Simulation summary

SiO2 on Si(001) (model 2), Si atom (bonded to 3 O at 1.62 to 1.66 Å and 1 Si at 2.53 Å; 1.3 Å from the defect's centre; 2.2 Å into the amorphous SiO2 from the interface) at an O vacancy (charge 0; 2.5 Å into the amorphous SiO2 from the interface) in a stack | PBEsol ΔSCF on HSE06 geometries (remark: atoms' shifts narrowly missed their lab check; one small model of the interface; the frozen core made Si's shifts 12% too large in test molecules; includes this model's interface dipole) | Si 2p core-level shift relative to the mean binding energy inside defect-free Si 3.14 eV | initial-state Si 2p CLS vs. the mean line of the defect-free Si interior 1.60 eV | contribution of final-state effects to ΔEB(Si 2p), measured from the mean EB inside the Si without the defect 1.54 eV
clean W(110), reaction HfCl4 → HfCl3* + Cl* at a full inhibitor layer of iodoethane (bound by EtI → C2H4* + I* + ½ H2; 2.7 per nm²), 1.48 nm² supercell | r²SCAN+rVV10 (remark: not checked against measurements; the inhibitors move aside, over an unknown barrier) | reaction energy with the products still adsorbed, referenced to the separated reactants -0.13 eV
amorphous In-Ga-Zn-O (In:Ga:Zn = 1:3:6), Zn atom (bonded to 4 O; 3.90 Å from the defect) at an O vacancy holding one H (charge -1; as H on metal; the missing O was bonded to 1 In, 2 Ga and 1 Zn; nearest metals Ga at 1.7 Å, Ga at 1.7 Å, Zn at 1.9 Å, In at 2.6 Å and Ga at 3.2 Å) | HSE06 on r²SCAN geometries (remark: such values missed their lab check; a learned potential made the glass; metals trap two of the electrons, and in HSE06 such forms are almost never as stable as charge +1) | nuclear quadrupole coupling constant C_Q of ⁶⁷Zn -30.4 MHz
amorphous oxide of In and Ga in the atomic ratio 1:1, O atom (bonded to 3 In; 3.92 Å from the defect) at interstitial H (charge -1; as H on metal; nearest metals In at 1.8 Å, Ga at 2.3 Å, Ga at 2.9 Å, In at 3.0 Å and Ga at 3.2 Å) | r²SCAN (remark: not checked against measurements; a learned potential made the glass; usually not the lowest form at this charge; without the cell's charged background, about 0.2 eV higher per unit of positive charge; with the core hole its sign may differ) | ΔEB(O 1s, initial state) with respect to the pristine-film O average -0.15 eV | change in the atom's initial-state O 1s binding energy on introducing the defect -0.18 eV
gas-phase EI fragmentation pathway MoF₃ + e⁻ → MoF₂ + F⁺ + 2e⁻ | CCSD(T)//ωB97X-D3(BJ) (remark: not checked against measurements) | reaction threshold energy from thermochemistry at 0 K 22.74 eV
gas-phase reaction Zr(allyl)(NMe2)3 → Zr(NMe2)3 + allyl | CCSD(T)//PBE0-D3(BJ) (remark: not checked against measurements; the program warned about an electronic state) | BDE at 298 K 272.8 kJ/mol
free-standing HfO₂ slab (parent phase: tetragonal P42/nmc, orientation: (001), cation layers: 6), planes indexed in a 3.6 Å × 3.6 Å × 5.2 Å cell, peroxide-type O adatom coverage of 1 per 25 Å² cell on each face | r²SCAN+rVV10 (remark: not checked against measurements; it may have no barrier to the lower form; only metastable) | surface stress fxx (x along the 5.04 Å cell edge, tensile > 0) 2.50 N/m | surface stress component perpendicular to the 5.04 Å axis (positive in tension) 2.50 N/m | absolute value of the shear surface stress τxy with x parallel to the 5.04 Å lattice vector 6.16 N/m
aqueous ZrF₃-OZr(OH)₃ + H₂O₂ reaction (Zr–O cleaved, etchant O–O bond preserved, ZrO₂ cluster model), microsolvated by 3 extra waters, 1 mol/L etchant, metal binds the entering ligand first | ωB97M-V/SMD//B3LYP-D4 (remark: this method missed its lab check; the change with temperature is unreliable; the metal has fewer neighbors than in many solids, so may react far more easily than its film; the metal may hold too few waters; ωB97M-V's barriers on metals are below measured ones; forms with a further bridge, which can be much lower, were left out) | ΔG‡ at 80 °C (maximum rise in G from the reactants or any prior minimum) 45.4 kJ/mol | decadic logarithm of the Eyring–Polanyi rate per bond in s⁻¹ at 80 °C with etchant at 1 mol dm⁻³ 6.1